formula & space group & theory & result \\
\hline
Sb4Te3 & R-3m, rhombohedral & r²SCAN+rVV10 & real part of the relative permittivity at 633 nm -13; imaginary part of the relative permittivity at 633 nm 55 \\
AcKTe2O8 & C2/m, monoclinic & r2SCAN & K 3p electron count per atom (filled states) 6.0; K 3p-band center vs. VBM (occupied states) -11.33 eV; Ac 6d electron count per atom (filled states) 1.0; Ac 6d-band center vs. VBM (occupied states) -2.66 eV; Ac 5f electron count per atom (filled states) 0.4; Ac 5f-band center vs. VBM (occupied states) -1.99 eV \\
C8H16CuN8Pt & P-1, triclinic & r²SCAN+rVV10 shifted to the HSE06 gap & refractive index at 47° from [001] at a wavelength of 589 nm 1.62; refractive index at 589 nm for light polarized at 23° to b 1.73; refractive index at 44° from [001] at a wavelength of 589 nm 1.78 \\
LiFrS & P4/nmm, tetragonal & r²SCAN+rVV10 & E_hull 0.0 meV per atom; mass density 5.41 g/cc; formation energy E_f calculated with spin–orbit coupling (SOC) -1.371 eV atom⁻¹ \\
ZnPdY6 & I4/mmm, tetragonal & r2SCAN & modulus of elasticity in shear 27.2 GPa; Young modulus 69.4 GPa; Poisson's ratio σ 0.27; mass density 5.22 g/cc; hydrostatic bulk modulus 51.1 GPa; universal anisotropy factor AU 0.46 \\
BiGaAlSe4 & P4/nnc & r²SCAN+rVV10 & atomic volume 27.0 Å^3/atom \\
In2Cu5S7 & C2, monoclinic & r2SCAN & average Cu Bader charge 0.62 e; average In Bader charge 1.31 e; average S Bader charge -0.81 e \\
TiLi2Cs2O4 & P-1, triclinic & r²SCAN shifted to the HSE06 gap & direct absorption onset at α = 1 μm⁻¹ 5.92 eV; calculated optical absorption onset relative to Eg 0.34 eV; direct absorption onset at α = 10 μm⁻¹ 6.29 eV; coefficient of direct absorption for 589 nm light 0.00 per μm; ideal PCE at 0.5 μm absorber thickness (direct transitions only) 0.0 % \\
C8H5BrO4 & P-1, triclinic & HSE06 & calculated band gap 4.06 eV \\
LiH2AsO4 (lithium dihydrogen arsenate) & Pna21, orthorhombic & r2SCAN & first-order pressure coefficient of the electronic gap 45.5 meV/GPa; calculated volumetric deformation potential of the energy gap -1.60 eV; calculated dE_g^dir/d ln V -1.60 eV; hydrostatic bulk modulus 35.1 GPa \\
V6Ga2Al & P-1 & r2SCAN & V 3d electron count per atom (filled states) 4.0; centroid of the occupied V 3d PDOS (EF = 0) -1.37 eV; Ga 4s electron count per atom (filled states) 1.1; centroid of the occupied Ga 4s PDOS (EF = 0) -7.18 eV; Ga 4p electron count per atom (filled states) 2.5; centroid of the occupied Ga 4p PDOS (EF = 0) -3.44 eV \\
PtNi & P2/m, monoclinic & r2SCAN & Ni 3d electron count per atom (filled states) 8.7; centroid of the occupied Ni 3d PDOS (EF = 0) -2.36 eV; Pt 5d electron count per atom (filled states) 9.0; centroid of the occupied Pt 5d PDOS (EF = 0) -3.74 eV \\